compound & space group & system & functional & result \\
\hline
rhombohedral Cs3RhCl6 & R-3 & - & PBEsol+DMFT & largest long-lived d-shell local moment in the paramagnetic state 0.058 μB; largest instantaneous d-electron local moment 1.081 μB \\
NbRuCu & I4mm, no. 107 & - & PBEsol+DMFT & largest long-lived d-shell local moment in the paramagnetic state 0.113 μB; largest instantaneous d-electron local moment 1.708 μB; m*/m$_{band}$ 1.166 \\
CrTe$_{5}$ & Cmcm, no. 63 & - & PBEsol+DMFT & largest long-lived d-shell local moment in the paramagnetic state 2.766 μB; largest instantaneous d-electron local moment 3.168 μB \\
PtPd$_{3}$Ni$_{4}$ & I4/mmm, no. 139 & ε$_{biax}$ = -3% in the (001) plane & PBEsol+DMFT & largest long-lived d-shell local moment in the paramagnetic state 0.451 μB; largest instantaneous d-electron local moment 1.050 μB; m*/m$_{band}$ 2.111 \\